Simulation summary

According to PBEsol+SOC, rhombohedral KFe$_2$IO$_6$ in R3 (remark: doubtful) has a hole mass (harmonic mean over directions) of 2.358 m_e.

According to DFT-r2SCAN, monoclinic NaTlTeSe$_4$ in Cm (remark: doubtful) has a hole mass (harmonic mean over directions) of 0.652 m_e.

At the DFT-r2SCAN level, monoclinic CsHTe in P2$_1$/m shows a hole mass (harmonic mean over directions) of 0.847 m_e.

At the r2SCAN+SOC level, Cs2La2ZnCdTe6 in Amm2 shows a hole mass (harmonic mean over directions) of 0.495 m_e.